{"formula": "Mo(NO)(ads) → Mo(ads) + NO(ads) on Mo(110)", "xc": "harmonic transition-state theory on optB88-vdW//rev-vdW-DF2", "remark": "the same calculation in rev-vdW-DF2 missed its lab check on barriers; a ligand is bound by another atom than usual", "decadic logarithm of the forward rate coefficient in s⁻¹ at 200 °C": 7.4, "decadic logarithm of the forward rate coefficient in s⁻¹ at 300 °C": 8.4, "decadic logarithm of the forward rate coefficient in s⁻¹ at 400 °C": 9.1}
{"formula": "surface reaction CH2CH* → CH2C* + H* on the Al-terminated γ-TiAl(110) surface", "xc": "harmonic transition-state theory on RPBE//rev-vdW-DF2", "decadic logarithm of the forward rate coefficient in s⁻¹ at 200 °C": 10.6, "decadic logarithm of the forward rate coefficient in s⁻¹ at 300 °C": 11.1, "decadic logarithm of the forward rate coefficient in s⁻¹ at 400 °C": 11.4, "300 °C reverse rate constant per site at unit coverages, log10(k/s⁻¹)": 6.6}
{"formula": "surface step Ni(PF3)(ads) → Ni(ads) + PF3(ads) on NiSi2(111) with Si termination", "xc": "harmonic transition-state theory on r2SCAN+rVV10//rev-vdW-DF2", "remark": "the same calculation in rev-vdW-DF2 missed its lab check on barriers", "decadic logarithm of the forward rate coefficient in s⁻¹ at 200 °C": -1.2, "decadic logarithm of the forward rate coefficient in s⁻¹ at 300 °C": 1.4, "decadic logarithm of the forward rate coefficient in s⁻¹ at 400 °C": 3.3, "300 °C reverse rate constant per site at unit coverages, log10(k/s⁻¹)": 11.7}
{"formula": "reaction Mo(Cp)* → Mo(cyclo[CCHCHCHCH])* + H* on Si-terminated hexagonal MoSi2(10-11)", "xc": "harmonic transition-state theory on optB88-vdW//rev-vdW-DF2", "remark": "the same calculation in rev-vdW-DF2 missed its lab check on barriers", "decadic logarithm of the forward rate coefficient in s⁻¹ at 200 °C": -5.4, "decadic logarithm of the forward rate coefficient in s⁻¹ at 300 °C": -2.3, "decadic logarithm of the forward rate coefficient in s⁻¹ at 400 °C": -0.1, "300 °C reverse rate constant per site at unit coverages, log10(k/s⁻¹)": -1.4}